Compound & System & Theory & Remark & Total energy relative to the wurtzite structure [meV per formula unit] \\
\hline
(Be, O)-codoped rock-salt GaN with 2.08% of the cations replaced by Be and 2.08% of the anions by O & stress-free, one quasi-random Ga47BeN47O cell & DFT-LDA & the same calculation in r2SCAN+rVV10 missed its lab check & 865.5 \\
zinc blende AlN doped with 25% In on the cation sites & stress-free, one quasi-random Al36In12N48 cell & HSE06 on r2SCAN+rVV10 geometries & not checked against measurements & 41.1 \\
zinc blende AlN doped with 41.7% Cr on the cation sites & stress-free, one quasi-random Al28Cr20N48 cell & DFT (PBEsol) & not checked against measurements; an electronic state is unsure; a structure has almost no gap, so the k-mesh may be too coarse & -47.1 \\
(Mg, O)-codoped rock-salt GaN with 4.17% of the cations replaced by Mg and 4.17% of the anions by O & stress-free, one quasi-random Ga46Mg2N46O2 cell & HSE06 on r2SCAN+rVV10 geometries & the same calculation in r2SCAN+rVV10 missed its lab check & 876.3 \\